1. Mg2SSe (space group P-4m2), +1% uniaxial strain along [110]: GW (G₀W₀@PBE) computed direct gap E_g,dir 4.337 eV
2. WMo2VS8 (space group Pmm2), -2.25% biaxial strain in (100), no Poisson relaxation: GFN1-xTB (tight binding) computed band gap 0.0 eV
3. Ni2Ge (dinickel germanide) (space group P63/mmc): revTPSS (remark: doubtful: it includes the strain energy of another functional's geometry) E_f -0.4 eV atom⁻¹ [expt.: Ni2Ge (Pnma): formation enthalpy -26.3 kcal/mol (298 K)]
4. LuNiFeO4 (space group R3m), -2% (0001) biaxial strain: PBE atomic volume 12 Å³/atom
5. Ba3ZrHf2O9 (space group Cmmm), lattice parameters set to Ba3ZrTi2O9 values: r2SCAN computed band gap 4.0 eV
6. BiSbSeTe2, 2D sheet: PBEsol a 4.203 Å, average nearest-neighbour interatomic distance 2.992 Å, vertical distance between the top and bottom atoms 7.115 Å
7. La3ScO6 (space group R3), +1.6% biaxial strain in the (0001) plane: PBEsol out-of-plane strain normal to (0001) -1.278 %
8. FeCoAgPb (space group F-43m), 3 GPa: PBE (remark: doubtful) DOS within ~0.2 eV of E_F 0.573 states/eV per atom, spin polarization near E_F -33.92 %